compound & symmetry & system & method & result \\
\hline
Au8In2SnPbSb4 & Cmmm, #65 & - & r²SCAN & maximum distance from In to its first-shell neighbors 2.868 Å \\
Au7Cu2In2 & Immm & +1.5% biaxial strain in the (001) plane & r²SCAN & maximum distance from In to its first-shell neighbors 3.167 Å; perpendicular strain ε⊥ along the (001) normal -1.912 % \\
ordered In0.5Ga0.5BAs2 & P1, #1 & - & r²SCAN & maximum distance from In to its first-shell neighbors 2.546 Å \\
InGaPAs & Pmm2 & - & HSE06 & maximum distance from In to its first-shell neighbors 2.605 Å \\
Mg2In4AlZnSn4 & I222, #23 & -1% biaxial strain in the (010) plane & r²SCAN & maximum distance from In to its first-shell neighbors 3.311 Å; perpendicular strain ε⊥ along the (010) normal 0.567 % \\
In2Ga2P3Sb & Cm & +1.5% biaxial strain in the (010) plane & GGA-PBEsol & maximum distance from In to its first-shell neighbors 2.736 Å; perpendicular strain ε⊥ along the (010) normal -0.969 % \\
ordered CuIn0.25Ga0.25Al0.5S2 & Amm2, #38 & -2% uniaxial strain along [100] & r²SCAN & maximum distance from In to its first-shell neighbors 2.463 Å; mean lateral strain ε_lat 0.622 % \\
In2O3 (diindium trioxide) & C2/m, #12 & +3% biaxial strain in the (001) plane & r²SCAN & maximum distance from In to its first-shell neighbors 2.831 Å; perpendicular strain ε⊥ along the (001) normal -2.657 % \\
Au2InPd7Sn2 & Cm, #8 & at 5 GPa & r²SCAN & maximum distance from In to its first-shell neighbors 3.069 Å; (V − V0)/V0 -3.241 % \\
In2AlAsSb2 & F222, #22 & +2% uniaxial strain along [001] & r²SCAN & maximum distance from In to its first-shell neighbors 3.166 Å; mean lateral strain ε_lat -0.464 % \\
ordered In0.25Al0.75P0.25As0.75 & Pmm2, #25 & -0.8% uniaxial strain along [001] & HSE06 & maximum distance from In to its first-shell neighbors 2.598 Å; mean lateral strain ε_lat 0.266 % \\
Sr2LuInTe4 & P2/m, #10 & at 2 GPa & r²SCAN & maximum distance from In to its first-shell neighbors 3.236 Å; (V − V0)/V0 -4.818 % \\